Computed values

[r2SCAN meta-GGA] BaCu2SiSe2Te2 [C2]: formation energy per atom = -0.72 eV atom⁻¹
[DFT-LDA] Ag2Te2S [C2/m]: formation energy per atom = 0.07 eV atom⁻¹